DFT results

A zirconium–niobium defect pair (Zr<sub>Hf</sub>–Nb<sub>Hf</sub>) in m-hafnia (charge -1, spin 1, about C1 symmetry, nucleus: Hf with 7 O at 2.04 to 2.26 Å, 3.41 Å from the atom with the most spin) was studied in PBEsol on HSE06 geometries, where its net spin on the atom (in its Voronoi cell) equals 0.018 electrons.